amorphous SiO2 with 4.1 OH per nm², reaction [C4H9O3P]H* + Ru(EtCp)(dmpd) → [C4H9O3P]Ru(EtCp)* + Hdmpd (Ru(EtCp)(dmpd) = (2,4-dimethylpentadienyl)(ethylcyclopentadienyl)ruthenium) at a full inhibitor layer of butylphosphonic acid (bound by BuPO3H2 + OH* → PC4H10O3* + H2O; 3.4 per nm²), 1.45 nm² cell, gas at 10 Pa by transition-state theory on ωB97M-V//r2SCAN+rVV10 (remark: not checked against measurements; a higher saddle may lie on the way; an unconfirmed saddle; one patch of a glass that a learned potential made; the slab has a lower form; with estimated vibrations) => Arrhenius activation energy for reaction from the adsorbed state (250 °C) 1.52 eV, log k (base 10, k in s⁻¹) for the surface reaction from the adsorbed state at 250 °C -0.4, decadic logarithm of the reverse reaction rate constant, k in s⁻¹, at 250 °C 0.7, lg(r_f / s⁻¹) per site, reverse reaction excluded, T = 250 °C -7.9